At the PBEsol+D3(BJ) level, a two-dimensional structure of ordered Sn0.75Ge0.25S2 shows an orientationally averaged effective hole mass (harmonic average) of 0.404 m0.
According to SevenNet-l3i5 (machine-learned potential), CaMnPb2 in I-4m2 has a volume per atom of 26.8 Å3/atom.